Calculated properties

Compound  Space group  Theory  Magnetic moment [μ_B/atom]
monoclinic Fe(OH)<sub>2</sub>  P2<sub>1</sub>  r2SCAN+U+rVV10  0.00